bond scission of adsorbed CH2CHCHCHO that gives CH2CHCHCO* and H* on ruthenium (0001); RPBE//rev-vdW-DF2; activation barrier relative to the adsorbed reactant: 0.27 eV
acetylacetone dissociation (Hacac* → acac* + H*) on Mo(321), Hacac: acetylacetone (enol), acac: acetylacetonate; optB88-vdW//rev-vdW-DF2 (remark: the same calculation in rev-vdW-DF2 missed its lab check); activation barrier relative to the adsorbed reactant: 0.55 eV; TS energy vs. gas-phase reactant: -2.37 eV